Calculated properties

crystal; space group; system; theory; result
orthorhombic Cu1 In1 S1 Se1; Pmm2, no. 25; (3,3) superlattice; PET-MAD-S 1.6 (machine-learned potential); bulk modulus 64 GPa
tetragonal Fe1 Ru2 Sc3; P4/mmm, no. 123; -; MACE-MPA-0 (machine-learned potential); energy of formation -0.37 eV per atom